* bare, unpassivated (001) surface of the C54 polymorph of TiSi2, surface Ti atom (bonded to 8 Si, and to Cl of the adsorbate; 0.1 Å above the adsorbate-free surface's top heavy atom; one of 2 alike) beside reacted Cl2 (split into 2 × Cl (on Ti)), adsorbed at a surface density of 0.64 × 10¹⁴ per cm²: RPBE ΔSCF on r²SCAN+rVV10 geometries (remark: its lab check passed, but had no case like this; the thin slab distorts; the surface is metastable, as it has a lower form; its calibration, in a metal, may not carry over; other products may be lower) Ti 2p3/2 core-electron binding energy (CEBE) from EF on a scale anchored to one measured line 454.27 eV
* (111)-oriented TiN with O on every N site of the next growth layer and H attached to one of every three such O atoms, surface Ti atom (bonded to 3 O, and to N of the adsorbate; 0.6 Å above the adsorbate-free surface's top heavy atom) beside adsorbed atomic N, adsorbed at a surface density of 1.08 × 10¹⁴ per cm²: PBEsol ΔSCF on r²SCAN+rVV10 geometries (remark: its lab check passed, but had no case like this; an idealized termination; its calibration, in a metal, may not carry over; a bond of the surface opens) Ti 2p3/2 core-electron binding energy (CEBE) from EF on a scale anchored to one measured line 455.67 eV
* TiN(001)/m-HfO2(010)/TiN(001) (+7.5 O/nm²), Ti atom (bonded to 5 N at 1.91 to 2.09 Å; 2.1 Å from the defect's centre; 0.4 Å into the electrode from the electrode's outer plane) at an O vacancy (1.6 Å into the monoclinic HfO2(010) from the electrode's outer plane) in a stack: PBEsol ΔSCF on r²SCAN geometries (remark: atoms' shifts narrowly missed their lab check; one small model of the interface; a lower structure may be missing) BE(Ti 2p3/2) from the Fermi level after calibration against a single measured line 455.70 eV, Ti 2p core-level shift relative to the mean binding energy inside the defect-free electrode 0.13 eV, initial-state contribution to the Ti 2p core-level shift relative to the mean line position inside the electrode without the defect -0.13 eV, core-hole relaxation part of the Ti 2p chemical shift with respect to the average line inside the electrode in the pristine structure 0.26 eV